{"formula": "germanium diselenide", "sg": "I-42d, no. 122", "lab value": "GeSe2 (phase not stated): refractive index = 2.65 (at 589 nm, least principal value)", "xc": "r2SCAN meta-GGA", "lowest zone-centre optic mode frequency (negative when imaginary) [cm⁻¹]": 57.59, "relative permittivity ε_r (electronic contribution, averaged over directions)": 6.522, "polarization-averaged long-wavelength refractive index": 2.554, "birefringence (n_e − n_o)": 0.066}
{"formula": "Ti₂VRh", "sg": "P4/mmm, no. 123", "xc": "r2SCAN meta-GGA", "lowest zone-centre optic mode frequency (negative when imaginary) [cm⁻¹]": 162.1}
{"formula": "Ta₃Ir₄Cu", "sg": "Pmmm, no. 47", "xc": "DFT (PBEsol)", "lowest zone-centre optic mode frequency (negative when imaginary) [cm⁻¹]": 74.24}
{"formula": "Nb₃CrC₄", "sg": "Pm-3m, no. 221", "case": "ε_biax = -2% in the (001) plane", "xc": "DFT (PBEsol)", "lowest zone-centre optic mode frequency (negative when imaginary) [cm⁻¹]": 161.8}
{"formula": "VMnAl", "sg": "I4mm", "xc": "MACE-MPA-0 (machine-learned potential)", "lowest zone-centre optic mode frequency (negative when imaginary) [cm⁻¹]": 155.7}
{"formula": "KScIn₂Br₆", "sg": "R3, no. 146", "xc": "DFT (PBEsol)", "lowest zone-centre optic mode frequency (negative when imaginary) [cm⁻¹]": 35.09, "relative permittivity ε_r (electronic contribution, averaged over directions)": 4.247, "polarization-averaged long-wavelength refractive index": 2.061}
{"formula": "PbMg₄SeTe₄", "sg": "I4/mmm, no. 139", "case": "at 6 GPa", "xc": "DFT (PBEsol)", "lowest zone-centre optic mode frequency (negative when imaginary) [cm⁻¹]": 30.64}
{"formula": "Ta2Se", "sg": "P4/nmm", "case": "-0.8% uniaxial strain along [110]", "xc": "HSE06+D3(BJ)", "lowest zone-centre optic mode frequency (negative when imaginary) [cm⁻¹]": 68.48}